Gd4SnPTe2 (Cmmm), P2/m order with 62% unlike pairs
functional: PET-OMat-S (machine-learned potential)
average volume per atom: 28.8 Å3/atom

Mg4S2SeTe (P4/mmm)
functional: hybrid DFT (HSE06)
lowest photon energy hν with α ≥ 10 μm⁻¹: 4.348 eV
reflectivity R(λ = 589 nm): 18.79 %
589 nm refractive index: 2.530
optical extinction coefficient at a wavelength of 589 nm: 0.000
193 nm refractive index: 2.617
optical extinction coefficient at a wavelength of 193 nm: 2.413

Hg2TeS (P1), +2.4% uniaxial strain along [100]
functional: AM05
computed lowest direct band-gap energy E_dir: 0.890 eV

Na2CuAsO4 (P1)
functional: hybrid DFT (HSE06)
remark: doubtful
average volume per atom: 13.8 Å3/atom

PdS2Br6 (P-1), constrained to the PdSe2Br6 lattice
functional: r2SCAN+D3(BJ)
mean nearest-neighbor separation: 2.280 Å
average nearest-neighbor distance at the 3-coordinate S site: 2.246 Å

rock-salt AlN, under uniaxial strain of -3% in the [110] direction
functional: rSCAN
computed E_g: 5.35 eV
experiment: unstrained AlN (P63mc): band gap 6.02 eV

RhCo3 (P-6m2), under uniaxial strain of -1% in the [0001] direction
functional: DFT (PBEsol)
magnetization M: 1.37 Bohr magnetons per atom

K5AuAs2 (R-3m)
functional: hybrid DFT (HSE06)
formation energy from the elements: -0.48 eV atom⁻¹